Computed values

compound & symmetry & functional & remark & ΔE$_f$ [eV atom⁻¹] \\
\hline
monoclinic C$_4$Ta$_2$WZr & C2/m, No. 12 & r²SCAN+D3(BJ)+SOC & - & -0.6 \\
Mg5Y & Cmmm & BEEF-vdW & - & 0.0 \\
tetragonal Ba$_2$FeNZn & P4/mmm, No. 123 & HSE06 & not the ground state; doubtful & 0.1 \\
trigonal C$_4$Hf$_2$MoNb$_3$ & P3m1, No. 156 & PBEsol & - & -0.4 \\